Computed values

zinc-blende SiGe (110) surface, 7.9 Å film, hydrogen-capped / PBE / surface energy γ relative to the bulk crystal and gas-phase H₂ 0.213 J/m2